## FeIr2 [P-3m1, trigonal]
r2SCAN meta-GGA results
imaginary part of the dielectric constant due to interband transitions at 3 eV: 20
imaginary part of the dielectric constant due to interband transitions at 5 eV: 7.0

## YAgGa5 [P4/mmm]
r2SCAN meta-GGA results
shortest Ag–Ga distance: 2.64 Å
NN Ga–Ga separation: 2.86 Å
shortest Y–Ga distance: 2.99 Å

## NiPt2Zn [Cmmm, orthorhombic]
r2SCAN meta-GGA results
D(EF): 0.56 per eV per atom

## Y4GaTe3 [P2/c, monoclinic]
r²SCAN+rVV10 results
Te 5s PDOS per atom integrated over occupied states: 1.6
DOS-weighted average of E − EF over occupied Te 5s states: -12.53 eV
Te 5p PDOS per atom integrated over occupied states: 4.5
DOS-weighted average of E − EF over occupied Te 5p states: -4.17 eV

## La2Rh4Sn3 [Cmce, orthorhombic]
r2SCAN meta-GGA results
density of states at the Fermi energy including spin-orbit interaction: 0.55 per eV per atom

## CaMg30CrO32 [P4/mmm, tetragonal]
r²SCAN+U results
shortest Mg–O distance: 1.99 Å
shortest Cr–O distance: 2.09 Å
shortest Ca–O distance: 2.22 Å

## Pd4Cu3Ag [P4/mmm, tetragonal]
r2SCAN meta-GGA results
imaginary part of the dielectric constant due to interband transitions at 3 eV: 9.7
imaginary part of the dielectric constant due to interband transitions at 5 eV: 5.4

## Tl2Al2O(PO4)2 [P-1, triclinic]
HSE06 hybrid DFT results
theoretical smallest valence-to-conduction band separation at the same k-point: 5.38 eV
theoretical Eg^SOC: 4.86 eV
theoretical direct band gap with SOC: 5.18 eV

## Ra2NpAmO6 [P-1, triclinic]
r²SCAN+U results
formation energy: -3.24 eV/atom

## BaAl11 [I41/amd, tetragonal]
r2SCAN meta-GGA results
real part of the dielectric function at 633 nm: -37
imaginary part of the dielectric constant at a wavelength of 633 nm: 25

## HfZrFeRh [F-43m, cubic]
r2SCAN meta-GGA results
magnetization M: 0.27 μ_B/atom

## YMgPdAu [F-43m]
r2SCAN meta-GGA results
real part of the dielectric function at 633 nm: -9.8
imaginary part of the dielectric constant at a wavelength of 633 nm: 3.9

## K4ZnW3O12 [P-1]
r²SCAN shifted to the HSE06 gap results
optical absorption edge at 1 μm⁻¹ (direct transitions only): 6.18 eV
theoretical excess of the optical onset over the energy gap: 0.06 eV
optical absorption edge at 10 μm⁻¹ (direct transitions only): 6.43 eV
direct absorption coefficient at 589 nm: 0.00 per μm
theoretical maximum power conversion efficiency of a 0.5 μm thick solar cell from direct absorption: 0.0 %

## Ca2PtSi2 [P4/mbm, tetragonal]
r2SCAN meta-GGA results
formation energy: -0.81 eV/atom

## Nb2RuPdSn2 [I-42d, tetragonal]
r2SCAN meta-GGA results
basal-plane hole effective mass: 1.1 m₀
hole effective mass along c: 4.6 m₀

## Cs4YNp3S8 [R-3m, rhombohedral]
r²SCAN+rVV10 results
theoretical band gap: 0.42 eV